With r²SCAN, we obtain for Al₇Ni₅Y (Imm2, no. 44) a C11 of 277 GPa, a C12 of 75.3 GPa, a C13 of 59.9 GPa, a C22 of 294 GPa, a C23 of 57.2 GPa and a C33 of 315 GPa.

Calculations on RaP₂F₁₂ (P1, no. 1) with HSE yield a computed bandgap of 9.8 eV.

With r2SCAN+rVV10, we obtain for Cs₆At₂Br₃ (C2/m, no. 12) a Vzz(At) of 3.35 ×10²¹ V/m² and a η of the EFG at At of 0.04.

Calculations on TiIn₂MnO₆ (R3, no. 146) with r2SCAN+U yield a magnitude of the Ti quadrupole coupling constant of 11.2 MHz and a highest zero-field quadrupole resonance frequency of the Ti nuclei of 2.41 MHz.

With r2SCAN+rVV10, we obtain for GdI₃ (R3̄, no. 148) an E_form of -1.6 eV per atom. As measured, it has a formation enthalpy of -618 kJ/mol (hexagonal).

Calculations on NbTaMnO₆ (P4₂nm, no. 102) with r2SCAN+U yield a pressure coefficient of the band gap dE_g/dP of -27.8 meV/GPa, a computed change in band gap per unit volumetric strain of 5.22 eV, a computed derivative of the smallest direct gap with respect to ln V of 5.22 eV, a normalized volume derivative of the magnetic moment, (V/M)(dM/dV) of 0.14 and a bulk modulus B of 188 GPa.

With r2SCAN+rVV10, we obtain for C₅H₁₀ClN₃ (P2₁/c, no. 14) an E_form of -0.2 eV per atom.

With r2SCAN+U+rVV10, we obtain for CoZnCs₆O₅ (Cm, no. 8) a V/N of 25 A^3/atom.

With r²SCAN, we obtain for SnIn₂Mg₃ (Cmmm, no. 65) an ε2^inter(3 eV) of 7.8 and an ε2^inter(5 eV) of 1.3.

With r²SCAN, we obtain for Cu₂Nb (P6/mmm, no. 191) a bandwidth of hyperbolic dispersion of 0.41 eV and an average interband contribution to Im(ε) in the 800–2500 nm range of 29.

With r²SCAN, we obtain for V₂Ti₂C₃ (C2/m, no. 12) a C_abs/V of a small sphere in water (400–700 nm) of 15 μm²/μm³ and a C_abs/V of a small sphere in water (700–1350 nm) of 5.2 μm²/μm³.

With HSE, we obtain for PuCrSr₂O₆ (P1̄, no. 2) a computed bandgap of 2.5 eV.

Calculations on PtNi₃O (Pm3̄m, no. 221) with HSE yield a max. abs. magnetic moment per Ni atom (within atomic spheres) of 1.16 Bohr magnetons and a max. abs. magnetic moment per Pt atom (within atomic spheres) of 0.12 Bohr magnetons.

With r2SCAN+rVV10 shifted to the HSE06 gap, we obtain for C₂₀H₁₃BrO₅ (P1̄, no. 2) a computed absorption onset relative to the band gap of 0.12 eV, an energy at which direct absorption first reaches 10 per micrometre of 3.29 eV, an absorption coefficient at 589 nm from direct transitions of 0.00 per μm and an ideal PCE at 0.5 μm absorber thickness (direct transitions only) of 11.1 %.

With r²SCAN, we obtain for Sr₂Ba (R3̄m, no. 166) a computed bandgap of 0.0 eV.

With r²SCAN, we obtain for Ga₂InLa₂ (P4/mbm, no. 127) an ε2^inter(3 eV) of 12 and an ε2^inter(5 eV) of 7.1.